Simulation summary

Compound & Symmetry & Functional & Result \\
\hline
trigonal KCu2S2 & P-3m1, trigonal & r²SCAN+rVV10, from the optical spectrum & conduction-electron plasma energy 2.62 eV \\
TiP-type HfAs & - & r2SCAN & phonon-limited resistivity at room temperature along the most conductive direction (r2SCAN) 31.49 μΩ-cm \\
Hf3Ir3GeSi2 & P-62m & isotropic Eliashberg theory in r²SCAN & isotropic Eliashberg Tc (r2SCAN) 2.1 K \\
rock-salt BaS & Fm-3m, cubic & r²SCAN+rVV10 & pressure coefficient of the mean refractive index 10.92 10⁻³ per GPa; maximum stress-optic coefficient 13.9 per TPa; max. AOFM for longitudinal acoustic waves 8.98 10⁻¹⁵ s³/kg; maximum Brillouin figure of merit n⁷p²/(ρv) 347.1 10⁻⁹ m² s/kg \\
tetragonal CsCuMgTe2 & I-4m2, tetragonal & r²SCAN+rVV10 & density 5.12 g/cc; signed distance to the hull of all other phases (positive above) 13 meV per atom; cohesive energy 3.25 eV per atom \\
cubic RhAsS & P213, cubic & r2SCAN & formation energy -0.74 eV per atom \\
orthorhombic PbSnI4 & Pmm2, orthorhombic & a calculation of effective masses (r²SCAN on HSE06+D3's structure, without spin-orbit coupling) & smallest principal effective mass of holes 0.33 m₀; largest principal effective mass of holes 1.01 m₀; vertical energy spacing from the valence band edge to the next band below 0.50 eV; minimum interband spacing to the next-higher band over near-edge electron states 0.29 eV; smallest energy separation to the next band among states near the valence band maximum 0.45 eV; magnitude of the exchange splitting of the conduction band edge 0.00 eV \\
monoclinic GeF3 & P21/m, monoclinic & PBE0 & computed bandgap energy 6.55 eV \\
rhombohedral HfZr2N3 & R-3m, rhombohedral & anisotropic Eliashberg theory in PBEsol & Tc obtained by solving the anisotropic Eliashberg equations 3.3 K \\
rhombohedral NaSH & R3m, rhombohedral & r²SCAN+rVV10 & net magnetization 0.00 μB per atom \\
rhombohedral RbK(IO3)2 & R3m, rhombohedral & r2SCAN & computed bandgap energy 3.10 eV \\
malayaite (CaSnSiO5) & - & r2SCAN & ε∞ (r2SCAN) 3.19 \\
RbY(SeO3)2 & Pnma & r²SCAN, of the electrons alone, at long wavelengths & optical index n 1.713; n_max − n_min 0.106 \\
ScGeTe3 & R-3 & r²SCAN+D4 & formation energy -0.78 eV per atom \\
rhombohedral NaAu3Te2 & R-3m, rhombohedral & r²SCAN, of the electrons alone, at long wavelengths & n_max − n_min 0.342 \\
rhombohedral Pr2MgAu5Hg2 & R-3m, rhombohedral & PBEsol, at 300 K with vibrations & PBEsol volume at room temperature including vibrational effects 21.93 Å³ per atom \\
trigonal Ag3In(CN)6 & P-31m, trigonal & r2SCAN & net magnetization 0.00 μB per atom \\
rhombohedral PbMgSe2 & R-3m, rhombohedral & rev-vdW-DF2 & density 6.48 g/cc; signed distance to the hull of all other phases (positive above) 37 meV per atom \\
MgCo4BeSi2 & P4/mmm & r2SCAN & formation energy -0.33 eV per atom \\
triclinic Na4TeO5 & P-1, triclinic & r2SCAN & net magnetization 0.00 μB per atom \\
layered perovskite KLaTiO4 & - & HSE06 & net magnetization 0.00 μB per atom \\
trigonal CaZn2SiH2 & P-3m1, trigonal & r2SCAN & formation energy -0.27 eV per atom \\
spinel MgRh2O4 & Fd-3m, cubic & r2SCAN & highest principal lattice thermal conductivity (LTC) at room temperature from an r2SCAN phonon BTE calculation 55.59 W/mK; phonon mean free path at 50% cumulative lattice thermal conductivity at room temperature (BTE, r2SCAN) 206.9 nm; mean κ_lat at room temperature with no phonon–isotope scattering (r2SCAN phonon BTE) 56.20 W/mK; four-phonon contribution to the total scattering rate of heat-carrying phonons at room temperature (BTE, r2SCAN) 3 % \\
monoclinic KLiMoO4 & Cc, monoclinic & r2SCAN & formation energy -2.30 eV per atom \\